Calculated properties

Compound, System, Theory, Remark, Result
the reaction IrO(chd)* → IrO* + chd* on Ir(111), "chd: 1,3-cyclohexadiene", optB88-vdW//rev-vdW-DF2, this method puts whole depositions too far uphill, "surface reaction energy ΔE, each adsorbate in its own cell -0.64 eV"
amorphous In-Ga-Zn oxide (In:Ga:Zn = 10:1:1), "O atom (neighbours In at 2.11 Å (which has 6 O), In at 2.12 Å (6 O), In at 2.14 Å (5 O), In at 2.32 Å (6 O); 3.54 Å from the defect) at an O vacancy (charge +2; the missing O was bonded to 3 In; nearest metals In at 1.9 Å, In at 2.2 Å, In at 2.6 Å, In at 3.5 Å and In at 3.7 Å), 1 eV broadening, energy scale calibrated to ZnO's measured peak", LAK with a full core hole on r2SCAN geometries, such values missed their lab check; a learned potential made the glass; the structure isn't a minimum in HSE06; includes a lasting rearrangement of the glass, "rising-edge energy at 0.25 Mb in the O K-edge absorption spectrum 531.73 eV; centre of gravity of the oxygen K-edge X-ray absorption spectrum over 528–548 eV 538.42 eV; E_peak (O K-edge XAS, peak 1 of 2) 533.7 eV; energy of the 2nd of 2 peaks in the O K-edge XANES 538.7 eV"